Computed values

When polar orthorhombic (Pca21) HfO2 with Ti on 6.25% of the cation sites (stress-free, one quasi-random Hf30Ti2O64 cell) is calculated with r2SCAN+rVV10, the effective coordination number of Ti is 6.0, the average bond distance of Ti to its bonded neighbors is 2.022 angstrom, the effective coordination number of Hf is 6.8, the average bond distance of Hf to its bonded neighbors is 2.129 angstrom, the effective coordination number of O is 3.4 and the average bond distance of O to its bonded neighbors is 2.120 angstrom. When the reaction Al(CH3)2(Cp)* → Al(CH3)2* + (Cp)* on Al-terminated RuAl(100) is calculated with harmonic transition-state theory on r2SCAN+rVV10//rev-vdW-DF2 (remark: the same calculation in rev-vdW-DF2 missed its lab check on barriers), the log10 of the forward rate constant in s⁻¹ at 200 °C is 11.8, the log10 of the forward rate constant in s⁻¹ at 300 °C is 12.2, the log10 of the forward rate constant in s⁻¹ at 400 °C is 12.4, the log₁₀(k_−1/s⁻¹), reverse step, per site with θ = 1 for each reacting adsorbate, T = 300 °C is 11.7 and the log10 of the reaction probability per incident gas molecule at 300 °C is 0.0. We ran transition-state theory on rev-vdW-DF2//r2SCAN+rVV10 on the reaction Ru(CO)3(tmm·H)* + H2 → RuH(CO)3* + tmm·H2 on surface product of Ru(tmm)(CO)3 + O-H* → O-Ru(CO)3(tmm·H)* on a-SiO2 with 4.1 OH sites per square nanometer (1.45 nm² supercell, gas pressure 10 Pa) (remark: not checked against measurements; one patch of a glass that a learned potential made; the slab has a lower form) and found that its Arrhenius activation energy of the surface reaction starting from the adsorbed state at 250 °C is 1.17 eV, its decadic logarithm of the rate coefficient in s⁻¹ for reaction out of the adsorbed state at 250 °C is 0.6, its base-10 logarithm of the reverse rate coefficient in s⁻¹ at 250 °C is 6.1, its Arrhenius activation energy of the gaseous product's desorption step, 250 °C is 0.36 eV, its log10 of the desorption rate constant of the gaseous product in s⁻¹ at 250 °C is 12.5 and its log10 of the reaction probability per surface collision at 250 °C is -12.8. We ran r2SCAN+rVV10 with HSE06 band edges on Ti on Sn's site in alpha-SnO (P4/nmm) (remark: a further charge may be stable; this method missed its lab check) and found that its highest stable charge state is 1 e and its lowest stable charge state is 0.00 e.